RuMg2O4 (P4122) / r2SCAN / stiffness coefficient c11 275 GPa / stiffness coefficient c12 94.1 GPa / stiffness coefficient c13 131 GPa / stiffness coefficient c33 214 GPa / stiffness coefficient c44 81.7 GPa / stiffness coefficient c66 50.4 GPa